* Bi2MnZr6 (21-30) [P-62m, No. 189]: r2SCAN surface formation energy 1.3 J/m2
* ScCuBaTe3 (001) [Cmcm, No. 63]: r²SCAN+rVV10 surface formation energy 0.6 J/m2
* Zr5N2 [C2/c], (510) surface: r²SCAN+rVV10 surface formation energy 2.1 J/m2
* BaGeTeO6 (0001) [P-6c2, No. 188]: r²SCAN+rVV10 surface formation energy 1.1 J/m2
* YHf2N3 [C2/m], (10-1) surface: r2SCAN surface formation energy 1.5 J/m2
* GaGe2Bi (112) [I-42d, No. 122]: r²SCAN+rVV10 surface formation energy 0.7 J/m2
* ZnBa2O3 (010) [C2/c, No. 15]: r2SCAN surface formation energy 0.6 J/m2
* KSrTa2O6 [P4/mmm], (100) surface: PBEsol surface formation energy 1.1 J/m2
* In4ZnHo5 (111) [P4/mmm, No. 123]: r2SCAN surface formation energy 1.1 J/m2
* SrRhSn4 [Cmcm], (130) surface: RPBE surface formation energy 0.4 J/m2
* Pt3Pr2 (001) [Cmce, No. 64]: r2SCAN surface formation energy 1.3 J/m2
* ordered ZnSe0.2S0.8 (120) [I-4, No. 82]: r²SCAN+rVV10 surface formation energy 0.7 J/m2
* NbNa3O4 (010) [C2/m, No. 12]: r²SCAN+rVV10 surface formation energy 0.9 J/m2
* Nb3Te (310) [Pm-3n, No. 223]: r2SCAN surface formation energy 1.9 J/m2
* VTa11N12 (21-31) [R32, No. 155]: r2SCAN surface formation energy 3.3 J/m2
* W3Bi17O34 (100) [P1, No. 1]: r2SCAN (remark: perhaps lowered by a distortion) surface formation energy 0.4 J/m2
* HfSe (10-11) [P-6m2, No. 187]: r²SCAN+rVV10 surface formation energy 1.7 J/m2
* LaBa4O5 (130) [I4, No. 79]: r2SCAN surface formation energy 0.4 J/m2
* NiTi7C16O48 (1-11) [P-1, No. 2], ISPIN = 1: r2SCAN (remark: perhaps lowered by a distortion) surface formation energy 0.5 J/m2
* Cu2BaTe2 (201) [Pnma, No. 62]: r²SCAN+rVV10 surface formation energy 0.6 J/m2
* Ho2PSe (102) [Pmmn, No. 59]: r2SCAN surface formation energy 0.8 J/m2
* InSc3S6 (100) [C2/c, No. 15]: r2SCAN surface formation energy 0.5 J/m2
* VSe2 (0001) [P6_3/mmc, No. 194]: r²SCAN+rVV10 surface formation energy 0.2 J/m2
* ZnGeO3 (140) [Pnma, No. 62]: r2SCAN surface formation energy 1.1 J/m2